DFT results

CoNiTe2 (P-3m1) by r2SCAN => maximum atomic magnetic moment μ_max 1.43 μB, volume magnetization μ0M 0.00 T, abs(P(EF)) 0.0 %
LaCa4SbTe4 (I4/m) by an optimally tuned hybrid (PBE-based, with a spin-orbit correction) => calculated lowest direct band gap minus fundamental band gap from the optimally tuned hybrid 0.26 eV
AlLuCaO4 (C2) by r2SCAN => crystallographic density Dx 6.56 g/cm^3, cohesion energy 6.52 eV atom⁻¹
TiRbO2F (Pmm2) by r2SCAN => mean atomic volume 15.8 Å3/atom